Calculated properties

compound & symmetry & case & functional & remark & result \\
\hline
hafnon (hafnium silicate) & - & Ni dopant on a Hf site, charge 0, spin 1, about C1 symmetry, nucleus: O with 1 Si at 1.63 Å, 1 Hf at 2.06 Å and 1 Ni at 2.14 Å, 2.14 Å from the atom with the most spin & PBEsol on HSE06 geometries & the sign means little, as η is near 1 & nuclear quadrupole coupling constant of ¹⁷O 3.36 MHz \\
o-hafnium oxide & Pca2$_1$ & Sc dopant on a Hf site, charge +1, spin 1, about C1 symmetry, nucleus: O with 3 Hf at 2.06 to 2.16 Å, 2.67 Å from the atom with the most spin & r2SCAN on HSE06 geometries & a lower, rearranged state exists; the electron may be partly the host's own & nuclear quadrupole coupling constant of ¹⁷O 0.83 MHz; net unpaired spin inside the atomic Voronoi polyhedron 0.064 electrons \\
HfZrO4 & Pc & W on Hf's site next to a vacancy of O, polar orthorhombic phase, Hf and Zr in alternate (001) planes, charge +3, spin 1/2, on the O site with 2 Hf and 2 Zr at a mean 2.19 Å, about C1 symmetry, nucleus: O with 1 W at 1.98 Å and 2 Zr at 2.08 to 2.21 Å, 1.98 Å from the atom with the most spin & DD-PBE0 on HSE06 geometries & the sign means little, as η is near 1 & nuclear quadrupole coupling constant of ¹⁷O 2.77 MHz \\
MgO & Fm-3m & Ti on Mg's site next to a vacancy of Mg, charge -2, spin 1, about C2v symmetry, nucleus: O with 6 Mg at 2.10 to 2.12 Å, 4.76 Å from the atom with the most spin, mean of 4 alike & r2SCAN on HSE06 geometries & - & nuclear quadrupole coupling constant of ¹⁷O 0.08 MHz; net unpaired spin inside the atomic Voronoi polyhedron 0.001 electrons \\
cubic yttrium oxide & Ia$\bar{3}$ & pair made of the O self-interstitial and the O self-interstitial, charge -1, spin 1/2, about C1 symmetry, nucleus: O with 4 Y at 2.22 to 2.29 Å, 2.78 Å from the atom with the most spin & r2SCAN on HSE06 geometries & this charge is never the stable one & nuclear quadrupole coupling constant of ¹⁷O -0.80 MHz; net unpaired spin inside the atomic Voronoi polyhedron 0.035 electrons \\
hexagonal germanium dioxide & - & pair made of a F dopant on an O site and an O vacancy, charge 0, spin 1/2, about C1 symmetry, nucleus: O with 2 Ge at 1.74 to 1.78 Å, 4.13 Å from the atom with the most spin & r2SCAN on HSE06 geometries & this charge is never the stable one & nuclear quadrupole coupling constant of ¹⁷O -6.96 MHz; net unpaired spin inside the atomic Voronoi polyhedron 0.071 electrons \\
α-quartz SiO2 & P3221 & Ge on Si's site next to Hf on Si's site, charge -1, spin 1/2, about C1 symmetry, nucleus: O with 1 Si at 1.59 Å and 1 Ge at 1.83 Å, 1.83 Å from the atom with the most spin & r2SCAN on HSE06 geometries & a lower, rearranged state exists & nuclear quadrupole coupling constant of ¹⁷O -4.43 MHz; net unpaired spin inside the atomic Voronoi polyhedron 0.133 electrons \\
theta-alumina & - & pair made of a F dopant on an O site and the H interstitial, charge +1, spin 1/2, on the O site with 3 Al at a mean 1.83 Å, about C1 symmetry, nucleus: O with 4 Al at 1.77 to 2.00 Å, 2.25 Å from the atom with the most spin & r2SCAN on HSE06 geometries & this charge is never the stable one & nuclear quadrupole coupling constant of ¹⁷O -0.77 MHz; net unpaired spin inside the atomic Voronoi polyhedron 0.034 electrons \\
ZrSiO$_4$ (zirconium silicate) & I4$_1$/amd & pair made of an Al dopant on a Si site and an Y dopant on a Zr site, charge -1, spin 1/2, about Cs symmetry, nucleus: O with 1 Al at 1.80 Å, 1 Zr at 2.28 Å and 1 Y at 2.30 Å, with the most spin & r2SCAN on HSE06 geometries & - & nuclear quadrupole coupling constant of ¹⁷O -13.0 MHz; net unpaired spin inside the atomic Voronoi polyhedron 0.749 electrons \\
beta-Ga2O3 & C2/m & Mg on Ga's site next to S on O's site, charge 0, spin 1/2, on the O site with 3 Ga at a mean 1.91 Å and the Ga site with 6 O at a mean 2.00 Å, about C1 symmetry, nucleus: O with 3 Ga at 1.88 to 2.04 Å, 2.49 Å from the atom with the most spin & r2SCAN on HSE06 geometries & this charge is never the stable one & nuclear quadrupole coupling constant of ¹⁷O 3.55 MHz; net unpaired spin inside the atomic Voronoi polyhedron 0.267 electrons \\
InGaZnO$_4$ (IGZO) & P2/m & pair made of a W dopant on an In site and a Zn vacancy, Ga and Zn ordered in rows, charge 0, spin 1/2, on the In site with 6 O at a mean 2.19 Å, about C1 symmetry, nucleus: O with 1 Ga at 1.92 Å, 2 In at 2.16 to 2.19 Å and 1 W at 2.60 Å, 2.6 Å from the atom with the most spin & PBEsol on HSE06 geometries & sensitive to the k-mesh & nuclear quadrupole coupling constant of ¹⁷O -1.63 MHz; net unpaired spin inside the atomic Voronoi polyhedron 0.011 electrons \\
rutile tin dioxide & - & pair made of a N dopant on an O site and a Zn dopant on a Sn site, charge 0, spin 1/2, about C1 symmetry, nucleus: O with 1 N at 1.34 Å, 1 Zn at 2.15 Å and 1 Sn at 2.27 Å, part of the defect, 1.34 Å from the atom with the most spin & hybrid DFT (HSE06) & the sign means little, as η is near 1 & nuclear quadrupole coupling constant of ¹⁷O -12.0 MHz; EFG asymmetry (V$_{xx}$ − V$_{yy}$)/V$_{zz}$ 0.97 \\
monoclinic zirconia & P2$_1$/c & Cr dopant on a Zr site, charge -1, spin 3/2, about C1 symmetry, nucleus: O with 1 Cr at 1.93 Å and 2 Zr at 2.02 to 2.14 Å, 1.93 Å from the atom with the most spin & r2SCAN on HSE06 geometries & - & nuclear quadrupole coupling constant of ¹⁷O -1.90 MHz; net unpaired spin inside the atomic Voronoi polyhedron 0.030 electrons \\
anatase titanium dioxide & I4$_1$/amd & pair made of an Al dopant on a Ti site and an Y dopant on a Ti site, charge -1, spin 1/2, about Cs symmetry, nucleus: O with 1 Al at 1.89 Å and 2 Ti at 1.89 to 1.99 Å, 2.64 Å from the atom with the most spin, mean of 2 alike & r2SCAN on HSE06 geometries & this charge is never the stable one & nuclear quadrupole coupling constant of ¹⁷O -0.92 MHz; net unpaired spin inside the atomic Voronoi polyhedron 0.043 electrons \\
B4 zinc oxide & - & pair made of a N dopant on an O site and a Na dopant on a Zn site, charge +2, spin 1, about C1 symmetry, nucleus: O with 4 Zn at 1.93 to 1.98 Å, 3.15 Å from the atom with the most spin & r2SCAN on HSE06 geometries & - & nuclear quadrupole coupling constant of ¹⁷O -0.48 MHz; net unpaired spin inside the atomic Voronoi polyhedron 0.018 electrons \\
bixbyite indium oxide & - & pair made of a Ga dopant on an In site and the O self-interstitial, charge +1, spin 1/2, on the In site with 6 O at a mean 2.19 Å, about C1 symmetry, nucleus: O with 1 Ga at 1.96 Å and 3 In at 2.18 to 2.29 Å, 2.57 Å from the atom with the most spin & DD-PBE0 on HSE06 geometries & the sign means little, as η is near 1 & nuclear quadrupole coupling constant of ¹⁷O 2.14 MHz \\